optB88-vdW predicts that VW2Si6 in Fmmm (remark: doubtful: it includes the strain energy of another functional's geometry) has a heat of formation of -0.21 eV/atom.
r2SCAN predicts that HfNbN in Cmmm has a heat of formation of -1.15 eV/atom.
rVV10 predicts that TaPt2S3TeSe2 in Cm has a heat of formation of -0.53 eV/atom.
WC predicts that Rb2CsAsF6 in R3 (remark: doubtful: it includes the strain energy of another functional's geometry) has a heat of formation of -2.49 eV/atom.
PET-OMat-S (machine-learned potential) gives AlGa2BAs4 in P3m1 a heat of formation of -0.12 eV/atom.
r2SCAN+D3(BJ) predicts that Cs3KAu2AsP in Pm (remark: doubtful: it includes the strain energy of another functional's geometry) has a heat of formation of -0.58 eV/atom.
PBEsol predicts that TaSn2ScO6 in Amm2 has a heat of formation of -2.42 eV/atom.
r2SCAN gives ZrRhPdAg in Pmmm a heat of formation of -0.59 eV/atom.